- Al1 B1 Sb2, freestanding sheet: DFT-r2SCAN (remark: without LO-TO splitting) highest Γ-point phonon frequency 677 1/cm